IrAgNi2Al4 (I4mm, No. 107) was studied in hybrid DFT (HSE06), where its mean atomic volume equals 13.4 Å3/atom.
Within hybrid DFT (HSE06), Ta4V3 (P6/mmm, No. 191) is found to have a formation energy from the elements of -0.08 eV per atom.
WAs (P4/nmm) was studied in DFT (r2SCAN), where its mean atomic volume equals 15.7 Å3/atom.
Within DFT (r2SCAN), CaAuO2 (Cmmm, No. 65) (using the SrAuO2 cell parameters) is found to have a DOS within ~0.2 eV of E_F of 0.055 states/eV per atom, a G_VRH of 34.05 GPa, a Young's modulus (Voigt–Reuss–Hill average) of 86.69 GPa, a Poisson's ratio from the Hill-averaged bulk and shear moduli of 0.273, a longitudinal sound speed in the polycrystalline material of 3.905 km s⁻¹ and a polycrystalline shear wave velocity of 2.182 km s⁻¹.
Within DFT (r2SCAN), BaCdS2O8 (R-3) is found to have a mean atomic volume of 13.5 Å3/atom.
Nb2Rh2TlSb (I-42d) was studied in DFT-PBEsol, where its Debye temperature from elastic constants equals 305.5 K.
AgZrPd2 (P63/mmc, No. 194) was studied in optPBE-vdW (remark: without LO-TO splitting), where its maximum zone-center phonon frequency (no LO-TO splitting) equals 204 cm-1.
MnRhCoSi (F-43m, No. 216) (-3% equibiaxial strain in (001)) was studied in DFT (LDA), where its total magnetic moment per atom equals 1.13 Bohr magnetons per atom.
Within DFT (r2SCAN), Au2Ag2Ga (C2/c, No. 15) is found to have a DOS within ~0.2 eV of E_F of 0.268 states/eV per atom.
Pb5S2SeTe2 (I4mm, No. 107) was studied in DFT (LDA), where its conduction-band effective mass equals 1.72 m_0.
Within AM05, FeW3 (Fm-3m) is found to have a mean atomic volume of 14.5 Å3/atom.
Within rev-vdW-DF2, ZrS2I2 (P-1) is found to have an orientationally averaged effective hole mass (harmonic average) of 1.328 m_0.
MnSnS4 (P2/m, No. 10) (ferromagnetically ordered) was studied in rev-vdW-DF2, where its mean atomic volume equals 19.8 Å3/atom.
Within DFT (r2SCAN), TiMnFe4 (F-43m) (+2.25% shear strain between [001] and [110]) (remark: doubtful) is found to have a theoretical electronic band gap of 0.00 eV.
Within PET-OMat-S (machine-learned potential), Nb2RuTi3 (P63/mmc, No. 194) is found to have an incompressibility of 159 GPa.
Within HSEsol+SOC, Tl3ClBr2 (P-3m1, No. 164) is found to have an incompressibility of 22 GPa.
Sr2Rh2GeSi (P4mm, No. 99) was studied in PET-OMat-S (machine-learned potential), where its mean atomic volume equals 24.9 Å3/atom.
Sn6Se5 (C2/m) (on the lattice of Pb6Se5) was studied in hybrid DFT (HSE06), where its theoretical electronic band gap equals 0.00 eV.
Within DFT-PBEsol, Fe4NiGa5 (P4/mmm, No. 123) is found to have a total magnetic moment per atom of 0.23 Bohr magnetons per atom.
Eu2H3Cl (P-3m1) was studied in DFT-PBEsol, where its theoretical electronic band gap equals 0.00 eV.
LaInCl6 (C2/c, No. 15) was studied in r²SCAN+D3(BJ) (remark: doubtful), where its orientationally averaged effective hole mass (harmonic average) equals 2.278 m_0.
CrVMoN3 (P3m1, No. 156) was studied in WC (remark: doubtful), where its DOS within ~0.2 eV of E_F equals 0.520 states/eV per atom, its spin polarization near E_F equals -30.45 % and its largest local spin magnetic moment μ_spin equals 1.801 μ_B.
Within SOGGA11, Ti2GaC (R3m) is found to have a DOS within ~0.2 eV of E_F of 0.347 states/eV per atom and a mean Fermi speed of 4.206 10⁵ m/s.
Ti2NbVO8 (P2/m, No. 10) was studied in AM05, where its total magnetic moment per atom equals 0.16 Bohr magnetons per atom.